Simulation summary

ordered Ta<sub>0.5</sub>Nb<sub>0.5</sub>VO<sub>4</sub> [P-1] was studied in CHGNet 0.3.0 (machine-learned potential) (remark: doubtful: the cell and its end members may not have kept one structure), where its ΔE<sub>mix</sub> vs. C2/m TaNb<sub>3</sub>O<sub>8</sub> and C2/m TaV<sub>3</sub>O<sub>8</sub> equals -103.2 meV per atom. TaNb2VO8 [P-1] was studied in CHGNet 0.3.0 (machine-learned potential) (remark: doubtful: the cell and its end members may not have kept one structure), where its ΔE<sub>mix</sub> vs. C2/m TaNb<sub>3</sub>O<sub>8</sub> and C2/m TaV<sub>3</sub>O<sub>8</sub> equals -91.36 meV per atom.